compound; space group; case; theory; remark; result
Co; #194; decohesion at a (0001) layer of silver atoms substituting for cobalt, Γ_Ag = 4.78 nm⁻² (1 per 4 primitive 2D cells), cell charge q = 0, cleavage between atomic planes spaced by 1.98 Å, pre-cleavage state with Ag in the host; PBEsol; -; "net Bader charge of silver -0.32 e; nearest Ag–Co separation 2.457 Å; μ(Ag) 0.13 μB; out-of-plane expansion at the sheet 0.17 Å"
ZnInGaO4; R3m; Ta on Zn's site, ordered model, charge +3, no free-carrier scattering, averaged over directions; PBEsol (partly with r²SCAN force constants) + T-matrix and Boltzmann transport; "the same calculation in r2SCAN missed its lab check on dopants that give free carriers; the defect's scattering is probably a little low; the real, disordered material conducts heat much less well"; "κ_L at 300 K with 1 × 10¹⁷ defects/cm³ 23.2 W/(m·K); κ_lat(300 K) at a defect concentration of 1×10¹⁸ cm⁻³ 23.0 W/(m·K); phonon contribution to the thermal conductivity at 300 K with 1 × 10¹⁹ defects per cm³ 21.6 W/(m·K); phonon thermal conductivity at 300 K and a defect density of 1 × 10²⁰ cm⁻³ 15.9 W/(m·K); lattice thermal conductivity κ_L (300 K, 1e21 defects/cm³) 7.95 W/(m·K)"
layered hexagonal (held flat) GaN with La on 25% of the cation sites; -; stress-free, one quasi-random Ga36La12N48 cell; LDA; not checked against measurements; energy relative to the wurtzite phase 365.8 meV per formula unit
dipolar dissociation (DD) channel e⁻ + SeBr2 → Br⁻ + [SeBr]⁺ + e⁻ (gas phase); -; -; r²SCAN-D4//ωB97X-D3(BJ); not checked against measurements; thermochemical threshold E_th(0 K) 7.75 eV
1T-ZrS2 monolayer, free-standing, with adjacent upper-face and lower-face S vacancies at minimum separation and one Li atom; -; at the site where it adsorbs; r²SCAN+rVV10; the spin state depends on the k-mesh; "Hirshfeld moment on Li 0.00 μB; net spin magnetization 1 μB"
gaseous Bi(NMe2); -; name: (dimethylamido)bismuth; ωB97X-D3(BJ); a ground state's spin is unsure; Bi–N distance 2.106 Å
amorphous Ta2O5 surface with an OH density of 4.7 nm⁻²; -; "reaction Ru(tmm)(CO)3 → Ru(tmm)(CO)2* + CO (Ru(tmm)(CO)3 = tricarbonyl(trimethylenemethane)ruthenium) at a full inhibitor layer of butanethiol (bound by BuSH + OH* → C4H9S* + H2O; 3.1 per nm²), A = 1.27 nm² per cell"; r²SCAN+rVV10; "not checked against measurements; from a constrained structure, not a true saddle; one patch of a glass that a learned potential made; the slab has a lower form"; "ΔE_TS (vs. separated reactants) 1.07 eV; activation energy from the adsorbed state 1.77 eV; inhibitor-induced shift in transition-state energy (inhibited minus uninhibited surface, each at its best site) 0.39 eV"
Mo2N; #141; vacancy-mediated migration of ruthenium, at a Mo lattice site with a paired Mo vacancy, rich limits bounded by the pure elements or by spontaneously forming vacancies, no competing compounds included; r2SCAN; "this method missed its lab check; the host's order may not be its lowest; the perfect host can distort, which makes this less sure; may not be converged with the cell's size; a lower path may be missing; diffusion in real samples may be far faster"; "diffusion activation energy at the equilibrium vacancy concentration under Mo-rich conditions 2.37 eV; diffusion activation energy at the equilibrium vacancy concentration under N-rich conditions 2.35 eV"
gas-phase dissociative ionization e⁻ + Mo(NtBu)2F2 → Mo(NtBu)F2 + NtBu⁺ (rearranged) + 2 e⁻; -; -; B2GP-PLYP-D3(BJ)//ωB97X-D3(BJ); "not checked against measurements; the double hybrid and the other functionals disagree"; thermochemical threshold E_th(0 K) 11.19 eV
Si30C10O55H30 model of organosilicate glass (SiCOH) with a methyl-to-silicon ratio of 1:3; -; one Cl2 molecule, one amorphous cell, at the diffusion path's bottleneck, nearest atom 1.52 Å from its center in the gas-free matrix, minimum penetrant–matrix distance Cl–H 2.46 Å; PBE0-D3(BJ) on r²SCAN+rVV10 geometries; "not checked against measurements; the glass is a bond-switching model; a lower path may be missing"; "gas permeation barrier, taken as the maximum insertion energy along the easiest path through the glass with respect to the free gas 0.49 eV; overall diffusion barrier along the optimal minimum-energy path (MEP) through the glass, referenced to the lowest-energy site 0.96 eV"
RuAl; #221; freestanding 1.05 nm thick membrane with (110) surface orientation, made, 5 atomic layers thick, top surface covered by an ordered hydrogen overlayer at 7.9 atoms nm⁻²; PBEsol on rescaled r²SCAN geometries; functionals differ widely on its moments; electronic density of states D(E_F) per atom of the conducting material 0.830 states/(eV atom)
β-Si3N4; P63/m; interstitial S, in the lowest form on its migration path; r2SCAN; not checked against measurements; "lowest principal value of the force dipole tensor at defect charge q = 0 (positive when it dilates the crystal) 5.9 eV; intermediate eigenvalue of the elastic dipole tensor in charge state 0 (positive for lattice expansion) 7.1 eV; P_1 in the 0 charge state (elastic dipole principal values ordered P_1 ≥ P_2 ≥ P_3, positive for dilatation of the crystal) 9.6 eV"
bare TiN(100); -; reaction thiophene → C4H3S* + H* (by C-H scission, with the H going to the surface's N), 1.16 nm² cell; r²SCAN+rVV10; "not checked against measurements; its electronic state is in doubt"; reaction energy to the adsorbed products, relative to the separated reactants 0.07 eV
gas-phase dissociative ionization e⁻ + VCl3(SMe) → VCl2(SMe) + Cl⁺ + 2 e⁻; -; -; ωB97M-V//ωB97X-D3(BJ); not checked against measurements; thermochemical threshold E_th(0 K) 16.12 eV
gas-phase ion-pair formation e⁻ + InBr3(NHMe2) → InBr3⁻ + HNMe2⁺ + e⁻; -; -; ωB97M-V//ωB97X-D3(BJ); not checked against measurements; thermochemical threshold E_th(0 K) 7.20 eV
the reaction SiCl3CH3* → SiCl2CH3* + Cl* on Si-terminated MnP-type RhSi(011) (axes b < a < c); -; -; optB88-vdW//rev-vdW-DF2; not checked against measurements; ΔE_rxn (species adsorbed separately) -1.02 eV